Calculated properties

wurtzite AlN (P63mc), Mg on Al's site next to Ti on Al's site, charge -1, spin 1/2, about Cs symmetry, nucleus: N with 3 Al at 1.87 Å and 1 Ti at 2.09 Å, 2.09 Å from the atom with the most spin | PBEsol on HSE06 geometries | isotropic part of the nitrogen-14 hyperfine tensor -3.44 MHz | nitrogen-14 anisotropic hyperfine parameter (A∥ − a)/2 1.22 MHz | ¹⁴N nuclear quadrupole coupling constant 0.24 MHz | spin density integrated over the atom's Voronoi cell 0.035 electrons